γ-TiCu, -3% biaxial strain in the (110) plane; LDA; DOS near EF (about ±0.2 eV): 0.585 states/eV per atom; average Fermi velocity: 3.963 10⁵ m/s
ZrTiGe (P-62m); LDA; DOS near EF (about ±0.2 eV): 0.656 states/eV per atom
Ag₂CuAl₄ (P4/mmm, tetragonal); OFR2; DOS near EF (about ±0.2 eV): 0.281 states/eV per atom
VPt2Ag (P4/mmm); r2SCAN; DOS near EF (about ±0.2 eV): 0.699 states/eV per atom; average Fermi velocity: 4.788 10⁵ m/s